Simulation summary

* BaIn₂Sn₃ in No. 12: DFT-r2SCAN colour CIELAB (L*) 87, colour CIELAB (a*) 0.00, colour CIELAB (b*) 2, colour CIELAB (C*) 2